a-InGaZnO4 (cooling rate 270 K/ps), Zn atom (bonded to 4 O; 3.83 Å from the defect) at an O vacancy holding one H (charge +1; as H on metal; the missing O was bonded to 2 In and 2 Ga; nearest metals Ga at 1.8 Å, In at 2.1 Å, Ga at 2.3 Å, In at 2.5 Å and In at 3.6 Å) by LAK on r²SCAN geometries (remark: such values missed their lab check; a learned potential made the glass) → quadrupole coupling C_Q of ⁶⁷Zn 17.5 MHz